OsScGe in P-62m was studied in r2SCAN meta-GGA, where its size of the Os NMR quadrupolar coupling CQ equals 486 MHz and its Os NQR frequency ν_NQR (highest line) equals 247 MHz.
Within r2SCAN meta-GGA, La2Ir2In in P4/mbm is found to have a size of the Ir NMR quadrupolar coupling CQ of 374 MHz and an Ir NQR frequency ν_NQR (highest line) of 195 MHz.
Within r2SCAN+U, Rb2MgCrF6 in I4/mmm is found to have a size of the Mg NMR quadrupolar coupling CQ of 7.12 MHz, a Mg NQR frequency ν_NQR (highest line) of 2.14 MHz, a Vzz at the Cr nucleus of -5.04 ×10²¹ V/m², a size of the Cr NMR quadrupolar coupling CQ of 18.3 MHz and a Cr NQR frequency ν_NQR (highest line) of 9.14 MHz.
Within r2SCAN+rVV10, BaAuAs2 in Cmcm is found to have a size of the Au NMR quadrupolar coupling CQ of 50.1 MHz and an Au NQR frequency ν_NQR (highest line) of 25.2 MHz.
Within r2SCAN meta-GGA, Sn4Pd3IrLa2 in P-4m2 is found to have a size of the Ir NMR quadrupolar coupling CQ of 190 MHz and an Ir NQR frequency ν_NQR (highest line) of 94.8 MHz.
Ga3IrCa in I4mm was studied in r2SCAN meta-GGA, where its size of the Ir NMR quadrupolar coupling CQ equals 41.8 MHz and its Ir NQR frequency ν_NQR (highest line) equals 20.9 MHz.
Within r2SCAN meta-GGA, Pd9V2Hf in P4/mmm is found to have a size of the V NMR quadrupolar coupling CQ of 0.347 MHz and a V NQR frequency ν_NQR (highest line) of 0.074 MHz.
Within r2SCAN+rVV10, Y6RuSb2 in P-62m is found to have a size of the Sb NMR quadrupolar coupling CQ of 33.6 MHz.
IrSrO3 in Cmcm was studied in r2SCAN meta-GGA, where its size of the Ir NMR quadrupolar coupling CQ equals 111 MHz and its Ir NQR frequency ν_NQR (highest line) equals 59.5 MHz.
Within r2SCAN meta-GGA, Ir3SrSi7 in R-3c is found to have a size of the Ir NMR quadrupolar coupling CQ of 118 MHz and an Ir NQR frequency ν_NQR (highest line) of 65.9 MHz.
Within r2SCAN meta-GGA, La2Ir4AuSn3 in P-4m2 is found to have a size of the Au NMR quadrupolar coupling CQ of 30.6 MHz and an Au NQR frequency ν_NQR (highest line) of 15.3 MHz.
Within r2SCAN meta-GGA, TaLaN3 in C2/m is found to have a size of the Ta NMR quadrupolar coupling CQ of 953 MHz and a Ta NQR frequency ν_NQR (highest line) of 203 MHz.
Pa2HgBaO7 in I-4m2 was studied in r2SCAN meta-GGA, where its size of the Hg NMR quadrupolar coupling CQ equals 317 MHz, its Hg NQR frequency ν_NQR (highest line) equals 158 MHz, its Vzz at the Pa nucleus equals -3.53 ×10²¹ V/m² and its asymmetry parameter of the electric field gradient at Pa equals 0.12.
Ir4ScB4 in P4_2/nmc was studied in r2SCAN meta-GGA, where its size of the Ir NMR quadrupolar coupling CQ equals 191 MHz, its Ir NQR frequency ν_NQR (highest line) equals 109 MHz and its asymmetry parameter of the electric field gradient at B equals 0.62.
NbIrZn in Cmcm was studied in r2SCAN meta-GGA, where its size of the Ir NMR quadrupolar coupling CQ equals 202 MHz and its Ir NQR frequency ν_NQR (highest line) equals 115 MHz.
NiIrZn2 in P4/mmm was studied in r2SCAN meta-GGA, where its size of the Ir NMR quadrupolar coupling CQ equals 29.6 MHz and its Ir NQR frequency ν_NQR (highest line) equals 14.8 MHz.
Within r2SCAN meta-GGA, NpLi2K2S4 in C2/m is found to have a size of the Li NMR quadrupolar coupling CQ of 0.037 MHz and a Li NQR frequency ν_NQR (highest line) of 0.019 MHz.
Within r2SCAN meta-GGA, IrLaC in P4_2/mmc is found to have a size of the Ir NMR quadrupolar coupling CQ of 1611 MHz and an Ir NQR frequency ν_NQR (highest line) of 806 MHz.
IrCoCa2 in R3m was studied in r2SCAN+rVV10, where its size of the Ir NMR quadrupolar coupling CQ equals 117 MHz and its Ir NQR frequency ν_NQR (highest line) equals 58.7 MHz.
Au3La3Sb4 in I-43d was studied in r2SCAN+rVV10, where its size of the Au NMR quadrupolar coupling CQ equals 35.0 MHz and its Au NQR frequency ν_NQR (highest line) equals 17.5 MHz.